- Au6 Co1 Fe2 Zr3 [C2/m]: hybrid DFT (HSE06) bulk modulus K 173 GPa
- Al3 As3 Bi2 In2 [Imm2]: PET-OMat-S (machine-learned potential) bulk modulus K 47 GPa
- Pb2CdSe2Te [P3m1]: DFT (LDA) bulk modulus K 60 GPa
- CmNi₂ [Fd3̄m]: DFT-PBEsol (remark: not the ground state) bulk modulus K 139 GPa
- GaAlBAs3 [Imm2]: DFT (LDA) bulk modulus K 89 GPa
- C2 Ge3 Sn5 [Cm]: PET-OMat-S (machine-learned potential) bulk modulus K 62 GPa
- Ca1 La1 Pd1 [I4mm]: MACE-MPA-0 (machine-learned potential) bulk modulus K 31 GPa
- La2AsTe [P4/mmm]: DFT-PBEsol bulk modulus K 68 GPa
- H2 Pd1 Sr1 [R3̄m]: DFT-PBEsol bulk modulus K 40 GPa
- C1 Hf3 N2 [Immm]: MACE-MPA-0 (machine-learned potential) bulk modulus K 294 GPa
- Al4 Ba1 O8 Sr1 [P1]: DFT-PBEsol bulk modulus K 80 GPa
- Ag2 Cu1 S4 Si1 [I4̄]: DFT-PBEsol bulk modulus K 79 GPa
- orthorhombic InVO₄: DFT-PBEsol bulk modulus K 82 GPa [measured: bulk modulus 69 GPa (CrVO4-type)]
- Rh5Sn3 [Cmmm]: PET-OMat-S (machine-learned potential) bulk modulus K 164 GPa
- Ta2WMo [F-43m]: PET-OMAD-S (machine-learned potential) bulk modulus K 228 GPa
- Si5 Sn1 [Cmc2₁]: PET-OMAD-S (machine-learned potential) bulk modulus K 67 GPa